* In₂B₂PSb₃ in P4̄m2, no. 115: r²SCAN ρ_calc 5.650 g/cm^3, avg. NN distance rNN 2.422 Å, unit cell dimension a 4.005 Å, c 11.87 Å, average nearest-neighbor distance at the 4-coordinate B site 2.360 Å
* FrRbK₂Cl₄ in P2/m, no. 10: PBEsol (remark: doubtful) orientationally averaged effective hole mass (harmonic average) 1.646 m₀
* MoAu₅ in P2/m, no. 10, (001) biaxial strain, ε = +0.8%: HISS calculated bandgap energy 0.00 eV
* Ag₃Ga₂InSeS₅ in P1, no. 1: HSE06 enthalpy of formation -0.60 eV atom⁻¹
* Rb4AuI2Cl in P-1: PET-OMat-S (machine-learned potential) volume 47.2 Å³/atom
* Ir₃B₂ in Imma, no. 74, uniaxial strain ∥ [001]: -1%: r²SCAN unit cell dimension a 2.850 Å, cell length b 5.733 Å, c 14.37 Å, ρ_calc 16.93 g/cm^3, avg. NN distance rNN 2.111 Å, d_min(Ir–first shell) 2.062 Å
* La₂FeHgO₆ in R3̄, no. 148: PET-OMat-S (machine-learned potential) volume 14.1 Å³/atom
* Pd₅Cd in C2/m, no. 12: r²SCAN average nearest-neighbor distance at the 12-coordinate Cd site 2.804 Å